Computed values

1. W$_2$Pt$_6$CuAg$_3$ (I4mm): r2SCAN meta-GGA DOS within ~0.4 eV of E$_F$ 0.584 states/eV per atom, mixing enthalpy with respect to P4/mmm WPt$_3$Cu$_2$ and P4/mmm WPt$_3$Ag$_2$ 17.55 meV atom⁻¹
2. Pt$_2$Ge (I4/mmm): HSE06 hybrid DFT DOS within ~0.4 eV of E$_F$ 0.231 states/eV per atom
3. GaSiO$_3$ (P-31m), (11-20) facet, film 9.4 angstroms in thickness: DFT (PBEsol) specific surface energy 1.22 J m-2
4. LaY$_3$AgAu (I4/mmm): r2SCAN meta-GGA volume 27.6 Å³ per atom
5. Rh$_2$ZnIn$_5$ (P4$_2$/m), neutral carbon interstitial defect, 32 atoms per supercell, pure elements as reference: HSE06 hybrid DFT (remark: doubtful: it includes the strain energy of another functional's geometry) energy of formation 3.49 eV
6. BaCuZnAl (R3m), neutral Cu vacancy, 32-atom cell, from the pure elements: optB88-vdW (remark: doubtful: it includes the strain energy of another functional's geometry) energy of formation 0.63 eV
7. L12 TiPt$_3$, palladium incorporated on the platinum sublattice, 1 in every 24 substituted: HSE06 hybrid DFT DOS within ~0.4 eV of E$_F$ 0.326 states/eV per atom
8. TiNb$_2$WAl$_{12}$ (Cmm2), neutral tungsten-on-niobium antisite defect (site 2 of 2), 48 atoms per supercell, pure elements as reference: optB88-vdW (remark: doubtful: it includes the strain energy of another functional's geometry) energy of formation 1.08 eV
9. CaMnF$_6$ (P312): DFT (PBEsol) maximum spin magnetic moment on a single atom 2.481 μ_B
10. SrTiF6 (R-3m), (11-20) surface, 14.3 Å film: HSE06 hybrid DFT specific surface energy 0.10 J m-2
11. W2SeTe3 (Pmc21), sheet, 3 layers: DFT-LDA calculated band gap E$_g$ 0.71 eV
12. Ga3AlAs3Sb (R3m): r2SCAN meta-GGA lattice parameter a 4.094 Å, lattice parameter c 40.15 Å